DFT results

W₄Cr₅ [No. 139]; HSE06 hybrid DFT; electronic density of states near the Fermi level (within about 0.4 eV): 0.409 states/eV per atom
Ba₂Ag₂S₂Se [No. 12]; HSE06 hybrid DFT; effective mass of electrons: 0.29 m_e
Fe [No. 139]; PBEsol+DMFT; maximum long-time d-shell magnetic moment in the paramagnetic phase: 0.581 Bohr magnetons; largest unscreened (instantaneous) d-shell local moment: 1.906 Bohr magnetons
La2Rh2Pd, (100) film, about 9 Å thick (on the ordered crystal's own axes); r2SCAN meta-GGA; electron work function: 2.96 eV
Zr₂FeAl₃ [No. 194]; DFT-LDA (remark: not the ground state); electronic density of states near the Fermi level (within about 0.4 eV): 0.969 states/eV per atom; maximum local spin moment: 0.001 Bohr magnetons
HfCu4Al [F-43m], Ni substituting for Cu, 1 in 16; SCAN; electronic density of states near the Fermi level (within about 0.4 eV): 0.366 states/eV per atom
TiMoCo6 [P4/mmm], Al substituting for Co (next to 8 Co, 2 Mo and 2 Ti), 1 in 24; r2SCAN meta-GGA; cell parameter a: 3.551 angstrom; length of lattice vector c: 7.156 angstrom; average distance from the dopant site to its 12 nearest neighbors: 2.558 angstrom; change in cell volume per atom: 1.186 %
Na₂ZrCl₆ [No. 148], nanosheet, layer count 4; r²SCAN+D3(BJ); ionisation energy: 8.37 eV
CuRuBr₆ [No. 12], nanosheet, thickness 1 layer; mBEEF; conduction band minimum below the vacuum level: 6.37 eV
MgIrP(010) slab [No. 14], 5.2 Å thick film; DFT (PBEsol); electronic density of states near the Fermi level (within about 0.2 eV): 0.526 states/eV per atom
Ca₂BiPO₆ [No. 36]; r²SCAN+D4; effective mass of electrons: 0.93 m_e
CaAuBi₂ [No. 129], neutral Au vacancy, 32 atoms per supercell, pure elements as reference; HSE06 hybrid DFT (remark: doubtful: it includes the strain energy of another functional's geometry); E_f: 0.49 eV
B₄PAsSb₂ [No. 160]; HSE06 hybrid DFT; cell parameter a: 6.061 angstrom; unit-cell edge length b: 3.499 angstrom; length of lattice vector c: 11.64 angstrom; crystal density: 5.364 g/cc; ⟨d_NN⟩: 2.070 angstrom; mean interatomic distance between antimony and its 4 nearest neighbouring atoms: 2.208 angstrom
In₂GaP₂As(100) slab [No. 119], 4.1 Å thick film; HSE06 hybrid DFT; ionisation energy: 5.49 eV
Sr₂V₂O₇ [No. 12]; CHGNet 0.3.0 (machine-learned potential); bulk modulus: 53 GPa
BaSr₂Cu [No. 166]; SevenNet-l3i5 (machine-learned potential); minimum optical phonon frequency ω_min at the Γ point (imaginary modes negative): 39.88 cm^-1